Computed values

- P6_3mc ZnO, (0001) growth plane, -3% biaxial strain: r2SCAN (remark: not checked against measurements) longitudinal sound velocity v33^D 7.09 km/s
- wurtzite AlN with Sc on 27.1% of the cation sites, (0001) film at -1% biaxial strain, one quasi-random Al35Sc13N48 cell: r²SCAN+rVV10 (remark: not checked against measurements) longitudinal sound velocity v33^D 9.48 km/s
- B and Gd co-doped wurtzite AlN (8.33% and 8.33% of cation sites, respectively), fully relaxed, single Al40B4Gd4N48 SQS: PBEsol longitudinal sound velocity v33^D 9.23 km/s
- wurtzite GaN with 8.33% La on the cation sublattice, (0001) growth plane, -1% biaxial strain, disorder represented by a single quasi-random Ga44La4N48 supercell: r2SCAN (remark: not checked against measurements) longitudinal sound velocity v33^D 7.50 km/s
- wurtzite-type Al0.67Sc0.33N substituted with beryllium on 18.8% of the cation sites and compensating nitrogen vacancies on 6.25% of the nitrogen sites, fully relaxed, single Al23Sc16Be9N45 SQS: PBEsol longitudinal sound velocity v33^D 8.06 km/s
- Zn and W co-doped wurtzite GaN (6.25% and 2.08% of cation sites, respectively), fully relaxed, single Ga44Zn3WN48 SQS: PBEsol (remark: not checked against measurements) longitudinal sound velocity v33^D 7.60 km/s
- wurtzite ZnO with 25% Ca on the cation sublattice, fully relaxed, single Zn36Ca12O48 SQS: PBEsol (remark: not checked against measurements) longitudinal sound velocity v33^D 5.81 km/s
- Be and Ge co-doped wurtzite AlN (8.33% and 8.33% of cation sites, respectively), fully relaxed, single Al40Be4Ge4N48 SQS: r²SCAN+rVV10 longitudinal sound velocity v33^D 10.65 km/s